Q: What does DFT-r2SCAN give for Tc₃H(0001) surface (R3̄c)?
A: The surface energy is 2.3 J m⁻².

Task: estimate the DFT-r2SCAN result for marcasite FeS₂(010) surface (Pnnm) (no spin).
Answer: surface energy 1.4 J m⁻²

Task: estimate the r2SCAN+rVV10 result for ordered In₀.₂Al₀.₈As(102) surface (P2₁).
Answer: surface energy 0.8 J m⁻²

Q: What does DFT-r2SCAN give for Fe₃Rh(103) surface (I4/mmm)?
A: The surface energy is 2.5 J m⁻².

Q: What does DFT-r2SCAN give for ordered Li₂Mg₀.₇₅Cd₀.₂₅SiTe₄(101) surface (P4̄)?
A: The surface energy is 0.4 J m⁻².

Q: What does DFT-r2SCAN give for LiMgTi₂NbC₂O₃(0001) surface (R3m)?
A: The surface energy is 0.8 J m⁻².

Task: estimate the DFT-r2SCAN result for Ag₂Zn₂ThSiO₄(AsO₄)₂(010) surface (C2/c).
Answer: surface energy 0.6 J m⁻²

Task: estimate the DFT-r2SCAN result for MgAlSbTe(320) surface (Pna2₁).
Answer: surface energy 0.4 J m⁻²

Task: estimate the r2SCAN+rVV10 result for Li₂ZnTe₂(010) surface (Fdd2).
Answer: surface energy 0.4 J m⁻²

Q: What does DFT-r2SCAN give for La₂AlI₃(0001) surface (P3̄m1)?
A: The surface energy is 0.0 J m⁻².

Task: estimate the DFT-r2SCAN result for Ba₃GaO₅(101) surface (I4/mcm).
Answer: surface energy 0.6 J m⁻²

Q: What does DFT-r2SCAN give for NbO-type MoN(211) surface?
A: The surface energy is 1.9 J m⁻².

Task: estimate the DFT-r2SCAN result for the (101) surface of InBi (P4/mmm) (remark: perhaps lowered by a distortion).
Answer: surface energy 0.2 J m⁻²

Q: What does DFT-r2SCAN give for CsB₂PO₆(100) surface (C2/c)?
A: The surface energy is 0.3 J m⁻².

Q: What does DFT-PBEsol give for Ni₁₂B₃P(021) surface (Pm) (no spin)?
A: The surface energy is 2.5 J m⁻².

Task: estimate the DFT-PBEsol result for the (331) surface of CoAl2 (Fm-3m) (no spin).
Answer: surface energy 1.7 J m⁻²